Simulation summary

| Compound | Space group | System | Method | Remark | Result | experiment |
|---|---|---|---|---|---|---|
| V5Ga | Cmmm | on the lattice of V5Si | HSE06 | - | near-Fermi-level density of states (DOS, window half-width ≈ 0.2 eV) 0.803 states/eV per atom | - |
| ordered HgS0.25Se0.75 | P-43m | - | MS0 | - | average volume per atom 28 Å^3/atom | - |
| Hf4N | Pm-3m | - | HSE06 | - | minimum optical phonon frequency ω_min at the Γ point (imaginary modes negative) 84.07 cm⁻¹ | - |
| KNbO3 | Amm2 | -2.4% biaxial strain in the (001) plane | revTPSS | - | ΔE vs. the undeformed cell 16.77 meV/atom; average in-plane stress (tensile positive) -8.236 GPa | - |
| NbCo4Al | F-43m | - | HSE06 | - | heat of formation 0.3 eV atom⁻¹ | - |
| YGaF6 | Fm-3m | +2% biaxial strain in the (001) plane, other dimensions held | r²SCAN | - | ΔE vs. the undeformed cell 10.46 meV/atom; average in-plane stress (tensile positive) 4.753 GPa | - |
| Bi1 Cd2 Li2 P1 | R3m | - | SevenNet-l3i5 (machine-learned potential) | - | bulk modulus B0 34 GPa | - |
| Al1 In1 O7 Si2 | C2 | - | SevenNet-l3i5 (machine-learned potential) | - | average volume per atom 11 Å^3/atom | - |
| Al3 As1 Sb2 | P3m1 | P = 2 GPa | r2SCAN0 | - | theoretical direct gap Eg,dir 2.006 eV | - |
| Pt6 Ti1 Zn1 | P4/mmm | - | PBEsol | - | bulk modulus B0 257 GPa | - |
| Al1 Mg1 Pb2 Y1 | P3m1 | - | LDA+U | - | average volume per atom 26 Å^3/atom | - |
| ordered Mg0.5Hg0.25Zn0.25S | P3m1 | P = 1 GPa | HISS | - | average volume per atom 22 Å^3/atom | - |
| K3 Lu3 S5 Se1 | P31m | - | HSE06 | - | theoretical band gap Eg 3.4 eV | - |
| Ir1 Pt1 Sn4 | P4/mmm | - | LDA | - | near-Fermi-level density of states (DOS, window half-width ≈ 0.2 eV) 0.282 states/eV per atom | - |
| Al1 Cu1 La1 | P4/nmm | - | r²SCAN | - | ρλ along the c-axis 30.21 10⁻¹⁶ Ω m² | - |
| SrCaMgP2 | Cmc21 | - | mBEEF | - | average volume per atom 25 Å^3/atom | - |
| Cu2 Ni1 Sc3 | P4/mmm | lattice parameters set to Sc3NiZn2 values | HSE06 | - | near-Fermi-level density of states (DOS, window half-width ≈ 0.2 eV) 0.631 states/eV per atom | - |
| Be1 Mg1 N2 Sr1 | I4mm | - | r²SCAN | without LO-TO splitting | top zone-centre optical mode 1259 cm⁻¹ | - |
| N6 Ti2 W3 Zr1 | P4/mmm | - | PBEsol | - | heat of formation -0.9 eV atom⁻¹ | - |
| Zr2Ag3 | P4/nmm | -1% biaxial strain in the (100) plane | PET-MAD-S 1.6 (machine-learned potential) | without LO-TO splitting | top zone-centre optical mode 204 cm⁻¹ | - |
| ZnO | P63/m | - | evGW0@PBEsol | - | theoretical direct gap Eg,dir 2.966 eV | ZnO (wurtzite, P63mc): band gap 3.2 eV |
| ordered Ba0.5Ca0.5Ge2O5 | P1 | - | RS-DDH | - | theoretical direct gap Eg,dir 5.192 eV | - |
| Hg2 Mg1 S3 | Imm2 | - | r²SCAN | - | reciprocal of the direction-averaged inverse hole effective mass 0.304 m₀ | - |
| Ge2NiF6 | P-3 | - | MS1 | doubtful: it includes the strain energy of another functional's geometry | heat of formation -1.9 eV atom⁻¹ | - |